Computed values

HISS predicts that an O vacancy with added H near the interface of amorphous HfO2 on amorphous InGa3Zn2O8 (2.5 Å into the amorphous InGa3Zn2O8 from interface 1) (remark: one site in one model; shallow levels aren't counted; the passivant doesn't stay bonded at the defect; includes a wider rearrangement of the stack) has an equilibrium charge state over the entire bandgap of amorphous InGa₃Zn₂O₈ of 3 e.